{"compound": "tungsten carbide", "space_group": "#187", "system": "WC-type, [0001] tension under a constant hydrostatic pressure of 8 GPa, other stress components relaxed, stress and strain relative to the hydrostatic state", "method": "r²SCAN", "remark": "past the first instability in r2SCAN", "transverse strain along [2-1-10] at 30% tensile strain [%]": -4.7, "transverse strain along [2-1-10] at 32.5% tensile strain [%]": -5.1, "transverse strain along [2-1-10] at 35% tensile strain [%]": -5.6}
{"compound": "sapphire (aluminum oxide)", "system": "Cu_i-La_Al complex, charge +3, spin 1, about C1 symmetry, nucleus: Al with 6 O at 1.80 to 1.98 Å and 1 Cu at 2.27 Å, 2.27 Å from the atom with the most spin", "method": "PBEsol on HSE06 geometries", "remark": "the isotropic part lacks core polarization", "isotropic ²⁷Al HFCC [MHz]": -4.86, "²⁷Al dipolar hyperfine coupling b (A∥ = a_iso + 2b) [MHz]": 0.64}
{"compound": "4H-SiC", "space_group": "P63mc", "system": "Ga on C's site, 4H polytype, hexagonal (h) C site, neutral, 1 unpaired electron, 1e20 defects/cm³", "method": "HSE06 (partly with r2SCAN force constants) + T-matrix and Boltzmann transport", "remark": "the same calculation in r2SCAN missed its lab check; leaves out scattering by the defect's spin or reorientation; rough, as its electronic state depends on the k-points", "average phonon-defect scattering rate at 2 THz [ns⁻¹]": 4.8, "average phonon-defect scattering rate at 3 THz [ns⁻¹]": 80, "average phonon-defect scattering rate at 4 THz [ns⁻¹]": 340, "average phonon-defect scattering rate at 6 THz [ns⁻¹]": 240, "average phonon-defect scattering rate at 8 THz [ns⁻¹]": 190, "average phonon-defect scattering rate at 12 THz [ns⁻¹]": 140}
{"compound": "orthorhombic Pca21 HfO2 in which Y atoms clustered next to one another take 12.5% of the metal sites and 3.12% of the O atoms are removed to balance the charge", "system": "stress-free Hf28Y4O62 supercell, uniform ferroelectric switching through the tetragonal phase", "method": "PBEsol", "remark": "not checked against measurements", "ferroelectric switching barrier [meV per formula unit]": 32.9, "ΔE between final and initial polarization states, E_final − E_initial, with dopants kept on their original sites [meV per formula unit]": 17.2}
{"compound": "a-In–Ga–Zn–O with cation ratio In:Ga:Zn = 4:1:1", "system": "O atom (bonded to 2 In and 1 Ga; 2.84 Å from the defect) at interstitial H (charge -1; as H on metal; nearest metals Zn at 1.7 Å, In at 1.8 Å, Ga at 2.8 Å, In at 3.3 Å and In at 3.4 Å)", "method": "LAK on r2SCAN geometries", "remark": "such values missed their lab check; a learned potential made the glass; usually not the lowest form at this charge", "C_Q (e²qQ/h) of ¹⁷O [MHz]": 4.26}
{"compound": "otherwise clean GaN(10-10) surface", "system": "reaction N2H4(g) + CH3* → N2H3* + CH4(g) (exchange with a surface group; the molecule's H atom bonds to the surface group's C atom, and the rest of the molecule stays on the surface) at a surface Ga atom, co-adsorbed H on an adjacent N, slab supercell with 1.32 nm² surface area per side", "method": "transition-state theory on RPBE//r2SCAN+rVV10", "remark": "not checked against measurements", "common logarithm of the barrier-crossing frequency per free site, in s⁻¹, from the gas at 1 Torr and 700 °C": -1.8, "common logarithm of the barrier-crossing frequency per free site, in s⁻¹, from the gas at 1 Torr and 900 °C": -1.1, "common logarithm of the barrier-crossing frequency per free site, in s⁻¹, from the gas at 1 Torr and 1100 °C": -0.7, "log₁₀ of the first-order rate constant for reaction from the adsorbed state, in s⁻¹, at 700 °C": 4.5, "log₁₀ of the first-order rate constant for reaction from the adsorbed state, in s⁻¹, at 900 °C": 6.1, "log₁₀ of the first-order rate constant for reaction from the adsorbed state, in s⁻¹, at 1100 °C": 7.2}
{"compound": "Sc at the Σ11 (332) symmetric tilt grain boundary about [1-10] in bcc Mo", "system": "solute on the Mo site 0.7 Å away from the interface plane, boundary area of 0.93 nm² per solute atom", "method": "r²SCAN", "remark": "this method missed its lab check", "energy of the segregated solute minus that of the solute on a substitutional site in bulk Mo [eV]": 0.69}
{"compound": "Q³ α-cristobalite SiO2(101) surface (4.9 SiOH nm⁻²)", "system": "band of the O-H stretch of weakly hydrogen-bonded OH bonded to Si (3 modes per cell) at the reacting site after the step O-MoCl4* + BEt3 → O-MoEtCl3* + BEt2Cl (earlier: MoCl5 binds at O-H and loses Cl as HCl), in-plane cell area of 1.6 nm²", "method": "PBEsol", "remark": "the product may have lower forms", "mean internuclear distance r of the bonds taking part in the stretch [angstrom]": 0.981}
{"compound": "freestanding (112)-oriented tetragonal Hf0.5Zr0.5O2 (P42/nmc) thin film with a thickness of 8 cation layers", "system": "Miller indices referred to a 3.6 × 3.6 × 5.2 Å cell, alternating Hf and Zr planes, 1 O each replaced by 2 F per surface per 37 Å² cell", "method": "PBEsol on r2SCAN+rVV10 geometries", "remark": "not checked against measurements; it may have no barrier to the lower form; rough, as the bare film leaves this phase; only metastable", "energy of the exchange reaction between the bare film and HF, evolving H2O, per O replaced by 2 F (negative if exothermic) [eV]": -2.552}
{"compound": "freestanding (001)-oriented antipolar Pbca Hf0.5Zr0.5O2 thin film with a thickness of 6 cation layers", "system": "indexed to a 10.0 × 5.2 × 5.1 Å unit cell, Hf and Zr on alternate planes, unpassivated slab, 2 La in place of Hf and 1 missing O per 53 Å² in-plane cell, dopants in the innermost layers", "method": "one-shot HSE06 on r2SCAN+rVV10 orbitals and geometries", "remark": "not checked against measurements; the doped film is only metastable", "solution energy (hexagonal La2O3 consumed, monoclinic HfO2 formed) [eV per La]": 0.350}
{"compound": "bare W(110) slab", "system": "Cl atom (bonded to Si) of intact adsorbed SiCl4, coverage = 0.88/nm2", "method": "RPBE ΔSCF on r2SCAN+rVV10 geometries", "remark": "its lab check passed, but had no case like this; at best metastable, as a reacted form is lower; a charge-transfer final state, so the main line may lie higher", "Cl 2p3/2 core-level binding energy (CLBE, Fermi-level reference, aligned to one measured peak) [eV]": 200.60}
{"compound": "reaction Co(Me-amd)2* → Co(Me-amd)* + Me-amd* on Si-terminated CoSi2(111) precovered with 16.1 Si per nm²", "system": "1.49 nm² cell, Me-amd: N,N'-dimethylacetamidinate", "method": "rev-vdW-DF2", "remark": "this method missed its lab check on clean surfaces' barriers; the saddle has no imaginary mode on a rigid slab", "barrier height from the adsorbed reactant to the transition state [eV]": 0.76, "TS energy vs. gas-phase reactant [eV]": -3.15}
{"compound": "surface reaction H2(ad) → 2 H(ad) on Ru(0001) with coadsorbed PF3 (2.9 nm⁻²)", "system": "in-plane cell area 1.02 nm²", "method": "harmonic transition-state theory on optB88-vdW//rev-vdW-DF2", "remark": "the same calculation in rev-vdW-DF2 missed its lab check on clean surfaces' barriers", "log10 of the reverse rate constant in s⁻¹ at 300 °C, per site at unit coverages": 8.5, "log10 of the unblocked reaction probability per gas-surface encounter at 300 °C (no blocking by the layer)": 0.0}
{"compound": "Si–P bond cleavage of the Si(OH)3–PH2 cluster (P-doped Si model) by OH⁻ in water", "system": "with 3 extra explicit water molecules and 1 M etchant, via an associative route", "method": "ωB97M-V/C-PCM//B3LYP-D4", "remark": "this method missed its lab check; the change with temperature is unreliable", "log10(k_Eyring/s⁻¹) per bond at 80 °C with 1 mol/L etchant": 4.8}
{"compound": "diamond(111), with one H on each top C atom", "system": "ordered monolayer of the alkene C14H28 (C-H* + R-CH=CH2 → C-CH2CH2R*, R = dodecyl), 3.65 molecules per nm², 1 per cell", "method": "BEEF-vdW on rev-vdW-DF2 geometries", "remark": "this kind of calculation missed its lab check; such changes were mostly too negative", "Φ_coated − Φ_uncoated (step in E_vac at zero band bending) [eV]": -0.38}
{"compound": "formation of solid ZrSi2 from ZrF4(g), 4 SiCl4(g) and 8 H2(g) with release of 2 SiF2(g) and 16 HCl(g)", "method": "rev-vdW-DF2", "remark": "this method missed its lab check, putting depositions too far uphill", "E_elec(products) − E_elec(reactants) [eV]": 14.38, "free energy of reaction, ΔGr, at 200 °C and a partial pressure of 1 bar for each gas [eV]": 10.30, "free energy of reaction, ΔGr, at 300 °C and a partial pressure of 1 bar for each gas [eV]": 9.46, "free energy of reaction, ΔGr, at 400 °C and a partial pressure of 1 bar for each gas [eV]": 8.63}
{"compound": "(0001) surface of β-Si3N4 bearing 6.0 NH2 and 6.0 NH per square nanometer", "system": "band of the symmetric N-H stretch of NH2 bonded to Si (one mode per cell) at the reacting site before the step N-HfCl3* + N2H4 → N-HfCl2(NHNH2)* + HCl (earlier: HfCl4 binds at N-H and loses Cl as HCl), in-plane cell area of 1.5 nm²", "method": "PBEsol", "remark": "not checked against measurements; rough, from few k-points", "IIR per cell (in-plane, x + y) [km/mol]": 7.4}
{"compound": "rutile SnO2", "space_group": "P42/mnm", "system": "Pt on Sn's site, charge +1, spin 1/2, about D2h symmetry, nucleus: Sn with 6 O at 2.06 to 2.07 Å, 5.87 Å from the atom with the most spin, mean of 4 alike", "method": "PBEsol on HSE06 geometries", "remark": "the isotropic part lacks core polarization", "isotropic ¹¹⁹Sn hyperfine coupling constant A_iso [MHz]": 4.08, "anisotropic part (A∥ − a)/2 of the ¹¹⁹Sn hyperfine interaction [MHz]": -0.05}
{"compound": "ruthenium monosilicide", "space_group": "#221", "system": "randomly distributed substitutional C on Ru sites, 6.1 defects per 100 lattice sites, i.e. 12% of the Ru sublattice, static lattice, directionally averaged", "method": "r2SCAN + Kubo-Greenwood on PBEsol geometries", "remark": "the lattice partly rebuilt itself on relaxing", "residual electrical resistivity [μΩ·cm]": 153, "residual electrical resistivity normalized by defect concentration [μΩ cm per % of sites]": 25}
{"compound": "a-In–Ga–Zn–O with cation ratio In:Ga:Zn = 3:2:1", "system": "Ga atom (with a share of the trapped electrons; neighbours O at 1.87, 1.90 and 2.02 Å; nearest metal Zn at 2.52 Å; 3.63 Å from the defect) at interstitial H (charge -1; as a hydroxyl; nearest metals Ga at 2.4 Å, In at 2.8 Å, Zn at 2.9 Å, Zn at 3.0 Å and Ga at 3.6 Å)", "method": "HSE06 ΔSCF on r2SCAN geometries", "remark": "not checked against measurements; a learned potential made the glass; it may ionize in a larger cell; metals trap two of the electrons, and in HSE06 such forms are almost never as stable as charge +1; includes a lasting rearrangement of the glass; without the cell's charged background, about 0.2 eV higher per unit of positive charge", "ΔBE(Ga 2p) relative to the Ga mean in the defect-free film [eV]": -0.98}
{"compound": "Ir(Me-amd)(CO)2 adsorbed on Ir(111) precovered with 23.0 B per nm²", "system": "1.61 nm² cell, Me-amd: N,N'-dimethylacetamidinate", "method": "r2SCAN+rVV10//rev-vdW-DF2", "remark": "the same calculation in rev-vdW-DF2 missed its lab check on clean surfaces; the layer has a lower arrangement that the search missed; the search may have missed a lower arrangement of the layer", "adsorption energy, with more negative values meaning stronger binding [eV]": -3.36}
{"compound": "ordered In0.5Ga0.5As", "system": "primary In recoil, CuAu-ordered zinc blende, PKA bonded to 4 As, 144-atom supercell, 0 K, recoil along [0.59 -0.24 1], 47° from the nearest bond direction, impact parameter 1.1 Å to the As atom 4.7 Å ahead, single trajectory at E_PKA = 13.1 eV", "method": "PBEsol on r2SCAN geometries", "remark": "not checked against measurements", "maximum potential energy along the trajectory relative to the perfect crystal [eV]": 9.21}
{"compound": "free-standing slab model of the (101) surface of polar orthorhombic Pmn2_1 HfO2 containing 6 cation layers", "system": "Miller indices referred to the 3.4 × 5.1 × 3.8 Å cell, 1 H2O per face per 26 Å² surface cell, face labels follow the polarization of the film as cut", "method": "r2SCAN+rVV10", "remark": "not checked against measurements; the film left that phase as it relaxed, and what it became depends on the search", "surface excess energy per unit area relative to the parent crystal and gaseous H2O at 0 K, averaged over both sides [J/m²]": 0.475, "energy with respect to the bulk monoclinic (P21/c) phase and isolated H2O at 0 K [meV per cation]": 239.0}
{"compound": "BN", "space_group": "F-43m", "system": "Ca on B's site next to a vacancy of B, in the lowest form on its migration path", "method": "PBEsol", "remark": "not checked against measurements", "V_rel (q = -4, EF = VBM) [Å^3]": 19.4, "V_rel (q = -4, EF = CBM) [Å^3]": 17.6}
{"compound": "gaseous YHEt2", "system": "name: diethylhydridoyttrium", "method": "binary-encounter-Bethe (BEB) theory on G0W0 levels//ωB97X-D3(BJ)", "remark": "not checked against measurements", "electron-impact TICS at 10 eV [Å²]": 0.962, "electron-impact TICS at 12 eV [Å²]": 2.28, "electron-impact TICS at 15 eV [Å²]": 4.58, "electron-impact TICS at 20 eV [Å²]": 8.76, "electron-impact TICS at 30 eV [Å²]": 14.2, "electron-impact TICS at 50 eV [Å²]": 18.1}
{"compound": "phosphorus-doped 2H-WSe2 (P63/mmc) at a doping level of 3.2×10²⁰ atoms/cm³ (1% Se-site substitution)", "system": "bulk layered compound, periodic impurities in the neutral charge state, lattice vectors from r2SCAN+rVV10 before doping, SOC off", "method": "LAK on r2SCAN+rVV10 geometries", "remark": "not checked against measurements; the sampled k-points may miss some valleys", "penetration of the Fermi level into the valence band of the impurity-free host with as many holes in a uniform negative background [eV]": 0.207}
{"compound": "unsupported 6-cation-layer Hf0.5Zr0.5O2 (001) slab cleaved from the monoclinic P21/c phase", "system": "2×1 cell with Hf and Zr in alternating planes, unpassivated surfaces, 1 Ca replacing Hf and 1 O vacancy per 53-Å² cell, dopants in the outer cation layer at the side with the lower vacuum level before doping", "method": "one-shot HSE06 on r2SCAN+rVV10 orbitals and geometries", "remark": "not checked against measurements; the k-mesh can miss a band edge", "IE at the face with the higher vacuum level in the undoped film [eV]": 8.77, "vacuum level minus VBM at the face whose vacuum level was lower before doping [eV]": 7.34, "electron affinity at the face with the higher vacuum level before doping [eV]": 3.57, "χ at the face whose vacuum level was lower before doping [eV]": 2.14, "calculated Eg (counting any surface states) [eV]": 5.21}
{"compound": "tantalum mononitride", "space_group": "#189", "system": "vacancy-mediated Ru diffusion, substitutional on the Ta site, paired with V_Ta", "method": "r²SCAN", "QTAIM charge of Ru in the ground-state configuration [e]": 0.16, "μ(Ru) in the lowest-energy state [μB]": 0, "relaxation volume in the lowest-energy state [Å^3]": -4.5, "minimum Ru-N distance in the ground state [angstrom]": 2.03, "minimum Ru-Ta distance in the ground state [angstrom]": 2.55}
{"compound": "Rh(EtCp)(chd) adsorbed on Rh(100)", "system": "chd: 1,3-cyclohexadiene", "method": "rev-vdW-DF2", "closest C(ads)–Rh(surf) contact [angstrom]": 2.17, "longest carbon-carbon bond length in the adsorbate [angstrom]": 1.54, "r_max(Rh–C), adsorbate-internal bonds [angstrom]": 2.48}
{"compound": "HCN/NbSi2(10-12) (Si-terminated, Si precoverage 3.9 nm⁻²)", "system": "in-plane cell area 1.53 nm²", "method": "rev-vdW-DF2", "remark": "the search may have missed a lower arrangement of the layer", "adsorbate net charge from Bader charge analysis [e]": -2.69, "work-function difference between the surface with and without the adsorbate [eV]": -0.20, "largest harmonic frequency of the adsorbed species [cm-1]": 2901}
{"compound": "hydroxylated m-ZrO2(-111) at a bridging OH coverage of 4.5 nm⁻²", "system": "C atom (in C5HF6O2; bonded to O and 2 C; one of 2 alike) of reacted hexafluoroacetylacetone (enol) (split into C5HF6O2 (on Zr) and H (on O)), coverage = 0.75/nm2", "method": "r2SCAN ΔSCF on r2SCAN+rVV10 geometries", "remark": "not checked against measurements; other products may be lower; less sure, as electrons probably drifted into a level that the hole pulls down", "core-level C 1s binding-energy shift (relative to C bonded to O and 2 C in gaseous Hhfac, a mean over 2 such atoms) [eV]": -1.68, "final-state (screening) part of the C 1s shift (relative to C bonded to O and 2 C in gaseous Hhfac, a mean over 2 such atoms) [eV]": -1.48}
{"compound": "breaking of the germanium-germanium bond in GeH2(GeH3)-GeH3 (a molecular model of germanium) by the HF2⁻ ion in water", "system": "extra explicit H2O: 4, etchant: 1 mol/L, pathway: direct, no adduct", "method": "ωB97M-V/C-PCM//B3LYP-D4", "remark": "this method missed its lab check; the vibrations don't confirm a saddle", "G_rel of the 2nd TS (H transfer, 25 °C, reference: reactants at infinite separation) [kJ/mol]": 144.0}